DFT results

[derived from AFQMC on cohesion (with the RPA's size correction)] zinc-blende ZnSe (#216): correlation part of the cohesive energy = 1.14 eV atom⁻¹
[derived from AFQMC on cohesion (with the RPA's size correction)] ZnBeSi₂N₄ (#82): correlation part of the cohesive energy = 2.01 eV atom⁻¹